Computed values

* rhombohedral GaBP$_2$ (No. 160), +1% biaxial strain parallel to (10$\bar{1}$0): GGA-PBEsol energy relative to the unstrained cell 2.402 meV/atom, mean in-plane stress, positive in tension 2.617 GPa
* MgO (Fm-3m), -0.8% uniaxial strain along [110]: r²SCAN energy relative to the unstrained cell 0.623 meV/atom, uniaxial stress, positive in tension -2.706 GPa